formula; symmetry; system; theory; remark; result; expt.
isolated ZnO(110) slab of 10 cation planes built from the B1 (Fm-3m) phase; -; 3 adsorbed H₂O per face in a 2×2 cell (51 Å²); r²SCAN on r²SCAN+rVV10 geometries; the same calculation in r2SCAN+rVV10 missed its lab check; "surface energy (mean of both faces, relative to the crystal and free H2O at 0 K) -0.01 J m⁻²; reaction energy per H₂O taken up by the bare film (negative if exothermic) -1.883 eV"; -
freestanding (010)-oriented Hf₀.₅Zr₀.₅O₂ thin film 8 cation layers thick, cut from the ferroelectric orthorhombic Pca2_1 phase; -; polar axis along c, alternating Hf and Zr planes, 2 H₂O adsorbed per 27 Å² surface cell on each side; r²SCAN on r²SCAN+rVV10 geometries; the same calculation in r2SCAN+rVV10 missed its lab check; "surface energy (mean of both faces, relative to the crystal and free H2O at 0 K) -0.17 J m⁻²; reaction energy per H₂O taken up by the bare film (negative if exothermic) -1.771 eV"; -
Co; P63/mmc; (20-23) surface, unreconstructed, terrace ending in a close pair of planes, vicinal to (10-11), lowest-energy edge termination in PBEsol, whose least coordinated atom is Co with 7 neighbours; RPBE on rescaled PBEsol geometries; not checked against measurements; surface energy 2.23 J m⁻²; Co (Fm-3m): mean surface energy 1.95 J/m² (solid at melting point)
isolated HfO₂(100) slab of 8 cation layers cleaved from the bulk polar orthorhombic Pmn21 phase; -; top and bottom surfaces each with 2 H₂O added per 39 Å², Miller indices of the 3.4 × 5.1 × 3.8 Å cell; one-shot HSE06 on r²SCAN+rVV10 orbitals and geometries; the same calculation in r2SCAN+rVV10 missed its lab check; "surface energy (mean of both faces, relative to the crystal and free H2O at 0 K) 0.27 J m⁻²; reaction energy per H₂O taken up by the bare film (negative if exothermic) -1.877 eV"; -
6-cation-layer brookite TiO₂(010) slab in vacuum; -; top and bottom surfaces each with 5 H₂O added per 47 Å², Miller indices of the 9.2 × 5.4 × 5.1 Å cell; one-shot HSE06 on r²SCAN+rVV10 orbitals and geometries; the same calculation in r2SCAN+rVV10 missed its lab check; "surface energy (mean of both faces, relative to the crystal and free H2O at 0 K) -0.39 J m⁻²; reaction energy per H₂O taken up by the bare film (negative if exothermic) -0.763 eV"; -
substrate-free SnO₂ film (tetragonal rutile, P42/mnm) with (110) orientation and 4 layers of cations; -; 2 adsorbed HF per face in a 2×1 cell (43 Å²); r²SCAN on r²SCAN+rVV10 geometries; not checked against measurements; "surface energy (mean of both faces, relative to the crystal and free HF at 0 K) -0.23 J m⁻²; relative energy (bulk P42/mnm rutile plus free HF at 0 K taken as zero) -78.3 meV per cation; reaction energy per HF taken up by the bare film (negative if exothermic) -2.062 eV"; -
Rh; Fm-3m; (3 3 -1) surface, unreconstructed, vicinal to (110); LDA on rescaled PBEsol geometries; not checked against measurements; surface energy 3.01 J m⁻²; -
a free-standing (-201) film of 6 cation layers cut from θ (C2/m) Al2O3; -; indexed on a 11.8 × 2.9 × 5.6 Å cell, 2×1 cell, with 4 H2O taken up on each face per 41 Å² cell; r²SCAN on r²SCAN+rVV10 geometries; the same calculation in r2SCAN+rVV10 missed its lab check; "surface energy (mean of both faces, relative to the crystal and free H2O at 0 K) -0.83 J m⁻²; reaction energy per H₂O taken up by the bare film (negative if exothermic) -1.445 eV"; -
substrate-free GeO₂ film (tetragonal rutile, P42/mnm) with (101) orientation and 6 layers of cations; -; 2×1 supercell of 46 Å², on each face 2 O sites each replaced by 2 F; one-shot HSE06 on r²SCAN+rVV10 orbitals and geometries; not checked against measurements; "surface energy (mean of both faces, relative to the crystal and free HF and H2O at 0 K) 0.60 J m⁻²; energy relative to the bulk rutile (P42/mnm) phase and free HF and H₂O at 0 K 145.2 meV per cation; reaction energy ΔE_r of the pristine film with HF, releasing H₂O, per O replaced by 2 F (negative if favourable) -1.445 eV; Δ(E_vac − E_VBM) relative to the bare film (bulk VBM, mean of the two faces) 1.37 eV"; -
free-standing β-Ga₂O₃ (001) slab (C2/m phase) with 6 cation layers; -; 2×1, NH groups on 2 O sites per face per 37 Å² cell, cell for indices 12.2 × 3.0 × 5.8 Å; r²SCAN on r²SCAN+rVV10 geometries; not checked against measurements; "surface energy (mean of both faces, relative to the crystal and free NH3 and H2O at 0 K) 1.71 J m⁻²; energy relative to the bulk β (C2/m) phase and free NH3 and H2O at 0 K 330.8 meV per cation; reaction energy ΔE per replacement of O with NH on the pristine film, consuming NH₃ and releasing H₂O (negative if favourable) 0.109 eV"; -
platinum (Pt); Fm3̄m, no. 225; (331) surface plane, miscut from (111), without reconstruction; RPBE on rescaled PBEsol geometries; not checked against measurements; surface energy 1.45 J m⁻²; Pt (Fm-3m): mean surface energy 2.28 J/m² (solid at melting point)
iridium (Ir); Fm3̄m, no. 225; (7 7 -1) surface, miscut from (110), without reconstruction; RPBE on rescaled PBEsol geometries; not checked against measurements; surface energy 2.55 J m⁻²; -